When Au3PS3 in R3c is calculated with PET-OMat-S (machine-learned potential), the G_Hill is 7.57 GPa, the Hill Young's modulus E_H is 20.99 GPa, the elastic constant C11 is 41.35 GPa, the elastic constant C12 is 29.88 GPa, the elastic constant C13 is 24.90 GPa and the elastic constant C33 is 37.07 GPa.

We ran PET-OMAD-S (machine-learned potential) on InGa3Al3N7 in Cm and found that its G_Hill is 92.98 GPa, its Hill Young's modulus E_H is 237.5 GPa, its ν (Hill average) is 0.277, its Vickers hardness predicted by an empirical model is 14.04 GPa, its longitudinal sound velocity v_l (polycrystalline) is 7.628 km s⁻¹ and its aggregate shear-wave velocity V_S is 4.234 km s⁻¹.

We ran MACE-MPA-0 (machine-learned potential) on MnFeCo2Ni4 in Pmm2 and found that its G_Hill is 91.30 GPa, its Hill Young's modulus E_H is 234.0 GPa, its ν (Hill average) is 0.282, its longitudinal sound velocity v_l (polycrystalline) is 5.937 km s⁻¹, its aggregate shear-wave velocity V_S is 3.274 km s⁻¹ and its elastic Debye temperature θ_D is 484.1 K.

When MoTi in Pm-3m is calculated with PET-OMAD-S (machine-learned potential), the G_Hill is 17.51 GPa, the Hill Young's modulus E_H is 50.70 GPa, the elastic constant C11 is 211.4 GPa, the elastic constant C12 is 135.7 GPa, the elastic constant C44 is 9.84 GPa and the ν (Hill average) is 0.448.

When ZrSSe in P2/m is calculated with PET-MAD-S 1.6+D3(BJ) (machine-learned potential), the G_Hill is 23.17 GPa and the Hill Young's modulus E_H is 56.88 GPa.

We ran DFT (PBE) on CsCl-type SiRu and found that its G_Hill is 108.5 GPa, its Hill Young's modulus E_H is 285.4 GPa, its elastic constant C11 is 506.1 GPa, its elastic constant C12 is 134.4 GPa, its elastic constant C44 is 74.44 GPa and its ν (Hill average) is 0.316.

We ran PET-MAD-S 1.6 (machine-learned potential) on Cu2ZnHfSe4 in I-42m and found that its G_Hill is 14.89 GPa, its Hill Young's modulus E_H is 41.55 GPa, its elastic constant C11 is 77.66 GPa, its elastic constant C12 is 67.15 GPa, its elastic constant C13 is 57.27 GPa and its elastic constant C33 is 78.14 GPa.

We ran MACE-MPA-0 (machine-learned potential) on Fe2Co2PtNi3 in P4mm and found that its G_Hill is 91.01 GPa, its Hill Young's modulus E_H is 236.4 GPa, its elastic constant C11 is 278.8 GPa, its elastic constant C12 is 156.8 GPa, its elastic constant C13 is 159.3 GPa and its elastic constant C33 is 256.7 GPa.